Formula, Space group, Functional, Result, experiment
tetragonal Cs2UO4, "I4/mmm, no. 139", HSE, theoretical minimum direct band gap 3.89 eV; calculated density 6.43 g/cm3, "density = 6.57 g/cm³ (ceramic, 298 K, theoretical density from X-ray lattice parameters, hot-pressed sample, powder XRD)"
rhombohedral Ca2ZnMoO6, "R3, no. 146", HSE, theoretical minimum direct band gap 3.89 eV, -
K3PtAuC4, P63mc, r²SCAN, theoretical minimum direct band gap 1.58 eV, -
cubic Sr2Os2O7, "Fd-3m, no. 227", r²SCAN, theoretical minimum direct band gap 0.19 eV, -
inverse trirutile Cr2WO6, P42/mnm, HSE, theoretical minimum direct band gap 3.08 eV, -
cubic TlMnCl3, -, HSE06+D3, theoretical minimum direct band gap 5.20 eV; calculated density 4.73 g/cm3, "TlMnCl3 (phase not stated): density = 4.856 g/cm³ (298 K, from lattice constants)"
Cs2HgSnSe4, I-42m, HSE, theoretical minimum direct band gap 2.42 eV, -
orthorhombic Na2AuO, "Pnnm, no. 58", HSE, theoretical minimum direct band gap 2.13 eV, -